Calculated properties

formula, theory, "r_max(N–H), adsorbate-internal bonds [Å]"
Ta(NH2)Cl2 adsorbed on the N termination of epsilon-TaN(10-11), rev-vdW-DF2, 1.03
CHNH2 adsorbed on Al-terminated γ-TiAl(110), rev-vdW-DF2, 1.03